Relaxed structures from a DFT study of these cases, among others:
- the reaction O(surface) + 2 HF(g) → 2 F(surface) + H2O(g) on a rearranged form of fluorinated hexagonal La2O3(0001), with F, after replacing 0.8 O per nm² by 2 F each
- the reaction O(surface) + F2(g) → 2 F(surface) + 1/2 O2(g) on a rearranged form of fluorinated hexagonal La2O3(0001), with F, after replacing 0.8 O per nm² by 2 F each
- the removal of one surface atom as LaF3(g) on a rearranged form of fluorinated hexagonal La2O3(0001), with F, after replacing 0.8 O per nm² by 2 F each
- the reaction O(surface) + 2 HF(g) → 2 F(surface) + H2O(g) on a rearranged form of fluorinated hexagonal La2O3(0001), with F, after replacing 1.7 O per nm² by 2 F each
- the reaction O(surface) + F2(g) → 2 F(surface) + 1/2 O2(g) on a rearranged form of fluorinated hexagonal La2O3(0001), with F, after replacing 1.7 O per nm² by 2 F each
- the removal of one surface atom as LaF3(g) on a rearranged form of fluorinated hexagonal La2O3(0001), with F, after replacing 1.7 O per nm² by 2 F each
- the reaction O(surface) + 2 HF(g) → 2 F(surface) + H2O(g) on a rearranged form of fluorinated hexagonal La2O3(0001), with F, after replacing 2.5 O per nm² by 2 F each
- the reaction O(surface) + F2(g) → 2 F(surface) + 1/2 O2(g) on a rearranged form of fluorinated hexagonal La2O3(0001), with F, after replacing 2.5 O per nm² by 2 F each

They can include metastable forms and reference structures, such as a clean host or a free molecule. Learned potentials proposed many of the starting structures, and made any amorphous part.

The surface at one coverage (F20La36O44), relaxed in r2SCAN+rVV10 with the first 45 atoms held:
100
Lattice="11.7859 0 0 -5.893 10.2069 0 0 0 31" pbc="T T F"
O 1.963 1.134 2
O 5.891 1.134 2
O 9.82 1.134 2
O -0.001 4.536 2
O 3.927 4.536 2
O 7.856 4.536 2
O -1.966 7.938 2
O 1.963 7.938 2
O 5.891 7.938 2
La -0.001 2.267 2.603
La 3.928 2.267 2.603
La 7.856 2.267 2.603
La -1.965 5.67 2.603
La 1.963 5.67 2.603
La 5.892 5.67 2.603
La -3.93 9.072 2.603
La -0.001 9.072 2.603
La 3.928 9.072 2.603
O 3.926 0 4.106
O 7.855 0 4.106
O 11.784 0 4.106
O 1.962 3.402 4.106
O 5.891 3.402 4.106
O 9.82 3.402 4.106
O -0.002 6.805 4.106
O 3.926 6.805 4.106
O 7.855 6.805 4.106
La 1.96 1.131 5.585
La 5.888 1.131 5.585
La 9.817 1.131 5.585
La -0.005 4.533 5.585
La 3.924 4.533 5.585
La 7.853 4.533 5.585
La -1.969 7.936 5.585
La 1.96 7.936 5.585
La 5.888 7.936 5.585
O -0.004 2.265 6.241
O 3.924 2.265 6.241
O 7.853 2.265 6.241
O -1.968 5.668 6.241
O 1.96 5.668 6.241
O 5.889 5.668 6.241
O -3.933 9.07 6.241
O -0.004 9.07 6.241
O 3.924 9.07 6.241
O 1.962 1.14 8.041
O 5.885 1.129 7.974
O 9.814 1.139 8.021
O -0.011 4.529 8.031
O 3.924 4.527 8.04
O 7.858 4.527 8.021
O -1.96 7.934 8.041
O 1.954 7.939 8.04
O 5.892 7.938 8.026
La 7.83 2.252 8.647
La -0.006 2.271 8.697
La 3.939 2.261 8.719
La -1.965 5.663 8.697
La 1.956 5.665 8.703
La 5.888 5.676 8.687
La -3.935 9.069 8.697
La 0 9.085 8.719
La 3.931 9.065 8.687
F -2.006 10.182 9.743
F 11.772 0.008 9.776
F 1.938 3.412 9.781
F 9.793 3.386 9.819
F 5.922 3.468 9.752
F -0.005 6.777 9.781
F 3.922 6.8 9.77
F 7.857 6.788 9.776
F 2.036 10.199 9.752
F 5.964 1.175 10.865
F 8.013 2.358 11.444
O -0.009 2.283 11.508
O 3.789 2.349 11.512
O -1.956 5.655 11.509
O 1.963 5.669 11.515
O 5.873 5.654 11.479
O 0.001 8.911 11.512
O -3.935 9.069 11.453
O 3.905 9.064 11.478
La 3.982 0.031 12.129
La 5.792 3.357 12.146
La 1.875 10.142 12.146
La 1.942 3.413 12.242
La -0.002 6.78 12.242
La 3.928 6.804 12.191
La 7.844 6.807 12.184
La 5.889 10.194 12.184
La -1.85 3.468 12.265
F 9.73 1.156 13.247
F 7.831 4.445 13.248
F 1.962 1.093 13.316
F 3.963 4.525 13.342
F 5.896 7.941 13.319
F -2.001 7.957 13.316
F 1.972 7.974 13.342
F 5.935 1.158 13.442
F -0.015 4.527 13.454

The surface at one coverage (F22La36O43), relaxed in r2SCAN+rVV10 with the first 45 atoms held:
101
Lattice="11.7859 0 0 -5.893 10.2069 0 0 0 31" pbc="T T F"
O 1.963 1.134 2
O 5.891 1.134 2
O 9.82 1.134 2
O -0.001 4.536 2
O 3.927 4.536 2
O 7.856 4.536 2
O -1.966 7.938 2
O 1.963 7.938 2
O 5.891 7.938 2
La -0.001 2.267 2.603
La 3.928 2.267 2.603
La 7.856 2.267 2.603
La -1.965 5.67 2.603
La 1.963 5.67 2.603
La 5.892 5.67 2.603
La -3.93 9.072 2.603
La -0.001 9.072 2.603
La 3.928 9.072 2.603
O 3.926 0 4.106
O 7.855 0 4.106
O 11.784 0 4.106
O 1.962 3.402 4.106
O 5.891 3.402 4.106
O 9.82 3.402 4.106
O -0.002 6.805 4.106
O 3.926 6.805 4.106
O 7.855 6.805 4.106
La 1.96 1.131 5.585
La 5.888 1.131 5.585
La 9.817 1.131 5.585
La -0.005 4.533 5.585
La 3.924 4.533 5.585
La 7.853 4.533 5.585
La -1.969 7.936 5.585
La 1.96 7.936 5.585
La 5.888 7.936 5.585
O -0.004 2.265 6.241
O 3.924 2.265 6.241
O 7.853 2.265 6.241
O -1.968 5.668 6.241
O 1.96 5.668 6.241
O 5.889 5.668 6.241
O -3.933 9.07 6.241
O -0.004 9.07 6.241
O 3.924 9.07 6.241
O 1.96 1.119 8.043
O 5.888 1.125 8.03
O 9.823 1.128 8.018
O -0.007 4.536 8.028
O 7.858 4.537 8.03
O -1.973 7.938 8
O 1.956 7.936 8.028
O 5.899 7.942 8.043
O 3.916 4.538 8.051
La -0.011 2.258 8.699
La 3.919 2.264 8.706
La 7.865 2.258 8.695
La -1.961 5.677 8.658
La 1.944 5.677 8.722
La 5.887 5.673 8.706
La -3.927 9.066 8.718
La -0.009 9.058 8.658
La 3.927 9.079 8.699
F 7.881 0.004 9.778
F 11.77 0.003 9.796
F 1.93 3.402 9.772
F 5.907 3.389 9.752
F 9.825 3.371 9.778
F 0 6.799 9.847
F 3.907 6.826 9.772
F 7.859 6.788 9.791
F -1.954 10.205 9.791
F -1.986 5.433 11.235
F 0.19 9.203 11.235
F -1.925 7.911 11.292
O 3.896 2.274 11.43
O 5.866 5.688 11.43
O 7.903 2.236 11.464
O -0.043 2.261 11.524
O 1.938 5.68 11.513
O 3.909 9.105 11.524
O -4.08 9.155 11.613
La 5.864 3.413 12.143
La 3.865 0.015 12.218
La 1.949 3.428 12.18
La 3.894 6.796 12.18
La 7.807 6.844 12.218
La 11.753 0.014 12.266
La 7.92 0.052 12.258
La 9.803 3.314 12.258
La -0.097 6.855 12.376
F 5.904 1.208 13.197
F 7.793 4.482 13.197
F -0.031 4.546 13.256
F 3.934 4.528 13.301
F 1.936 7.953 13.256
F 1.994 1.182 13.357
F 9.765 1.161 13.448
F 5.862 7.88 13.357
F -2.122 6.446 13.62
F -0.756 8.813 13.62

The surface at one coverage (F24La36O42), relaxed in r2SCAN+rVV10 with the first 45 atoms held:
102
Lattice="11.7859 0 0 -5.893 10.2069 0 0 0 31" pbc="T T F"
O 1.963 1.134 2
O 5.891 1.134 2
O 9.82 1.134 2
O -0.001 4.536 2
O 3.927 4.536 2
O 7.856 4.536 2
O -1.966 7.938 2
O 1.963 7.938 2
O 5.891 7.938 2
La -0.001 2.267 2.603
La 3.928 2.267 2.603
La 7.856 2.267 2.603
La -1.965 5.67 2.603
La 1.963 5.67 2.603
La 5.892 5.67 2.603
La -3.93 9.072 2.603
La -0.001 9.072 2.603
La 3.928 9.072 2.603
O 3.926 0 4.106
O 7.855 0 4.106
O 11.784 0 4.106
O 1.962 3.402 4.106
O 5.891 3.402 4.106
O 9.82 3.402 4.106
O -0.002 6.805 4.106
O 3.926 6.805 4.106
O 7.855 6.805 4.106
La 1.96 1.131 5.585
La 5.888 1.131 5.585
La 9.817 1.131 5.585
La -0.005 4.533 5.585
La 3.924 4.533 5.585
La 7.853 4.533 5.585
La -1.969 7.936 5.585
La 1.96 7.936 5.585
La 5.888 7.936 5.585
O -0.004 2.265 6.241
O 3.924 2.265 6.241
O 7.853 2.265 6.241
O -1.968 5.668 6.241
O 1.96 5.668 6.241
O 5.889 5.668 6.241
O -3.933 9.07 6.241
O -0.004 9.07 6.241
O 3.924 9.07 6.241
O 1.986 1.138 8.032
O 5.868 1.147 8.023
O 3.922 4.512 8.021
O 7.874 4.542 8.002
O -0.019 4.556 8.018
O -1.97 7.91 7.994
O 1.968 7.936 8.03
O 5.882 7.938 8.037
O 9.808 1.121 8.056
La 5.889 5.655 8.637
La -0.016 9.078 8.629
La 0.002 2.269 8.703
La 7.842 2.269 8.709
La -1.965 5.671 8.689
La 1.961 5.664 8.684
La -3.92 9.076 8.699
La 3.922 9.068 8.71
La 3.925 2.268 8.804
F 1.815 3.507 9.747
F -1.978 3.425 9.794
F 6.059 3.519 9.802
F 3.939 6.765 9.806
F 7.85 6.781 9.826
F -1.94 9.942 9.809
F -5.881 10.202 9.765
F 1.899 10.181 9.809
F 0 6.854 9.856
F 2.521 1.462 10.929
F 5.282 1.43 10.989
F 3.942 3.967 11.061
F 5.988 5.735 11.384
O -0.085 2.303 11.527
F -0.015 9.001 11.524
O 3.907 9.065 11.453
O 7.929 2.285 11.556
O -1.948 5.685 11.568
O 1.866 5.681 11.626
O -3.914 8.994 11.555
La 7.919 0.073 12.21
La 1.891 3.365 12.222
La 9.807 3.396 12.246
La 3.846 6.795 12.205
La -5.888 10.2 12.163
La 3.818 0.068 12.307
La 5.878 3.322 12.306
La -0.012 6.697 12.305
La -3.846 6.862 12.268
F 3.865 2.338 13.221
F 5.864 7.877 13.24
F 7.767 4.573 13.309
F 1.938 7.982 13.294
F 9.821 1.084 13.356
F -0.007 4.515 13.434
F -1.922 8.007 13.363
F 1.746 0.939 13.481
F 6.08 0.958 13.46
F 4.447 4.978 13.55

The surface at one coverage (F26La36O41), relaxed in r2SCAN+rVV10 with the first 45 atoms held:
103
Lattice="11.7859 0 0 -5.893 10.2069 0 0 0 31" pbc="T T F"
O 1.963 1.134 2
O 5.891 1.134 2
O 9.82 1.134 2
O -0.001 4.536 2
O 3.927 4.536 2
O 7.856 4.536 2
O -1.966 7.938 2
O 1.963 7.938 2
O 5.891 7.938 2
La -0.001 2.267 2.603
La 3.928 2.267 2.603
La 7.856 2.267 2.603
La -1.965 5.67 2.603
La 1.963 5.67 2.603
La 5.892 5.67 2.603
La -3.93 9.072 2.603
La -0.001 9.072 2.603
La 3.928 9.072 2.603
O 3.926 0 4.106
O 7.855 0 4.106
O 11.784 0 4.106
O 1.962 3.402 4.106
O 5.891 3.402 4.106
O 9.82 3.402 4.106
O -0.002 6.805 4.106
O 3.926 6.805 4.106
O 7.855 6.805 4.106
La 1.96 1.131 5.585
La 5.888 1.131 5.585
La 9.817 1.131 5.585
La -0.005 4.533 5.585
La 3.924 4.533 5.585
La 7.853 4.533 5.585
La -1.969 7.936 5.585
La 1.96 7.936 5.585
La 5.888 7.936 5.585
O -0.004 2.265 6.241
O 3.924 2.265 6.241
O 7.853 2.265 6.241
O -1.968 5.668 6.241
O 1.96 5.668 6.241
O 5.889 5.668 6.241
O -3.933 9.07 6.241
O -0.004 9.07 6.241
O 3.924 9.07 6.241
O 1.986 1.126 8.009
O 5.91 1.136 8.023
O 9.774 1.137 8.013
F 0.021 4.547 8.049
O 3.923 4.51 8.017
O 7.837 4.488 8.032
F 5.89 7.928 7.984
O -1.95 7.969 8.009
O 1.935 7.954 7.994
La 3.926 2.264 8.649
La -0.004 9.079 8.651
La -0.013 2.092 8.791
La 7.866 2.274 8.762
La -2.125 5.745 8.798
La 2.105 5.749 8.786
La -3.883 9.095 8.763
La 3.87 9.099 8.761
La 5.89 5.602 8.877
F -1.772 3.497 9.686
O 3.957 6.859 9.749
F 1.917 3.405 9.777
F 5.739 3.358 9.836
F -0.007 6.774 9.777
O 7.812 6.878 9.757
O 5.908 10.121 9.777
F 3.949 0.014 9.931
F 1.895 10.059 9.881
F 9.293 1.425 11.044
F 7.866 3.729 10.975
F 3.768 2.371 11.304
F 0.001 8.903 11.318
F 3.852 9.053 11.431
F 6.119 1.269 11.462
O -1.859 5.636 11.518
O 1.879 5.607 11.478
O 5.85 5.595 11.493
F -3.779 9.178 11.475
O 0.039 2.397 11.567
La -0.019 0.123 12.033
La 3.934 6.716 12.029
La 7.859 6.727 12.025
La 9.804 3.419 12.262
La 1.898 3.455 12.293
La -0.01 6.716 12.257
La 7.895 0.027 12.448
La 4.134 0.129 12.438
La 5.935 3.497 12.419
F 5.91 8.03 12.97
F 1.981 1.064 13.147
F -2.004 8.002 13.125
F 2.05 7.913 13.164
F 7.815 2.225 13.325
F 3.886 4.619 13.273
F -0.009 4.554 13.446
F 7.834 4.805 13.444
F 9.999 0.735 13.498
F 4.576 2.001 13.74
F 0.1 9.815 13.768

The surface at one coverage (F30La36O39), relaxed in r2SCAN+rVV10 with the first 45 atoms held:
105
Lattice="11.7859 0 0 -5.893 10.2069 0 0 0 31" pbc="T T F"
O 1.963 1.134 2
O 5.891 1.134 2
O 9.82 1.134 2
O -0.001 4.536 2
O 3.927 4.536 2
O 7.856 4.536 2
O -1.966 7.938 2
O 1.963 7.938 2
O 5.891 7.938 2
La -0.001 2.267 2.603
La 3.928 2.267 2.603
La 7.856 2.267 2.603
La -1.965 5.67 2.603
La 1.963 5.67 2.603
La 5.892 5.67 2.603
La -3.93 9.072 2.603
La -0.001 9.072 2.603
La 3.928 9.072 2.603
O 3.926 0 4.106
O 7.855 0 4.106
O 11.784 0 4.106
O 1.962 3.402 4.106
O 5.891 3.402 4.106
O 9.82 3.402 4.106
O -0.002 6.805 4.106
O 3.926 6.805 4.106
O 7.855 6.805 4.106
La 1.96 1.131 5.585
La 5.888 1.131 5.585
La 9.817 1.131 5.585
La -0.005 4.533 5.585
La 3.924 4.533 5.585
La 7.853 4.533 5.585
La -1.969 7.936 5.585
La 1.96 7.936 5.585
La 5.888 7.936 5.585
O -0.004 2.265 6.241
O 3.924 2.265 6.241
O 7.853 2.265 6.241
O -1.968 5.668 6.241
O 1.96 5.668 6.241
O 5.889 5.668 6.241
O -3.933 9.07 6.241
O -0.004 9.07 6.241
O 3.924 9.07 6.241
O 1.969 1.126 7.996
O 9.793 1.145 8.013
O -0.029 4.548 8.013
O 3.933 4.529 7.996
O 5.897 7.931 7.997
O 1.935 7.95 8.013
O 5.904 1.122 8.053
O 7.869 4.524 8.053
O -1.953 7.927 8.053
La 0.01 2.257 8.7
La 3.894 2.283 8.693
La 7.871 2.255 8.677
La -1.951 5.657 8.677
La 1.974 5.66 8.7
La 5.858 5.686 8.693
La -3.963 9.088 8.694
La 0.013 9.06 8.677
La 3.938 9.062 8.7
F 11.773 0.002 9.657
F 1.952 3.405 9.656
F 3.916 6.807 9.656
F 3.894 0.015 9.804
F 5.858 3.418 9.804
F 7.823 6.819 9.804
F -1.946 3.387 9.947
F 0.018 6.789 9.947
F 1.982 10.191 9.947
F 0.842 1.778 11.176
F 2.808 5.178 11.176
F 4.766 8.584 11.176
F 7.702 2.353 11.31
F -2.119 5.755 11.31
F -0.155 9.157 11.31
F 9.951 1.055 11.532
F 0.13 4.457 11.532
F 2.093 7.858 11.533
O 3.847 2.31 11.566
O 5.812 5.713 11.566
O -4.01 9.114 11.565
La 3.807 0.065 12.207
La 5.771 3.468 12.207
La 7.736 6.87 12.207
La 9.814 3.401 12.434
La -0.008 6.804 12.434
La 1.957 10.206 12.433
La 2.006 3.373 12.488
La 3.97 6.776 12.487
La -5.852 10.178 12.485
F 5.852 1.153 13.131
F 7.816 4.555 13.132
F -2.006 7.958 13.132
F 2.121 1.038 13.547
F -0.155 2.353 13.489
F 4.086 4.441 13.548
F 1.809 5.754 13.489
F 6.049 7.844 13.546
F 3.773 9.158 13.49
F 8.638 1.813 13.735
F -1.183 5.215 13.736
F 0.781 8.617 13.736
